DFT results

DFT (r2SCAN) gives Rb4KBaMg8Ga8(NO)F48·2H2O (010) [P1] a surface energy of 0.60 J/m2.
DFT (r2SCAN) predicts that Ta2RhZn [P4/mmm] has a calculated band gap of 0.00 eV.
hybrid DFT (HSE06) gives BaFe2S4 [Fddd] a calculated band gap of 2.37 eV.
DFT (r2SCAN) predicts that Ta7B2 [I-4m2] has a volume of 15.1 Å³/atom.
DFT (r2SCAN) predicts that the (210) surface of Nb4Mn8Sn3Ge [Pm-3m] has a surface energy of 1.51 J/m2.
r2SCAN+rVV10 gives Ag2TiSnO6 [C2] a volume of 14.6 Å³/atom.
DFT (r2SCAN) gives Zr5N6 [Cmcm] a net magnetic moment of 0.00 μB/atom.
DFT (PBEsol) predicts that Ni2Pd2H [P4/mmm] has a shear modulus of 71 GPa and a Young's modulus of 190 GPa.